Calculated properties

1. cadmium fluoride, 2D slab: revPBE+D3(BJ) ionization potential (IP) 8.66 eV
2. zinc silicon nitride [No. 160]: MACE-MPA-0 (machine-learned potential) ΔEf -0.54 eV per atom